DFT-r2SCAN gives the 24 Zn atoms in amorphous InGaZnO$_{4}$ generated with a cooling rate of 270 K/ps (defect-free, quenched sample 1) (remark: such values missed their lab check; a learned potential made the glass) an average absolute nuclear quadrupole coupling constant C_Q of ⁶⁷Zn across all sites of 24.0 MHz and a ⟨abs(C_Q)⟩ of ⁶⁷Zn over the 21 sites with 4 Zn–O bonds each of 22.7 MHz.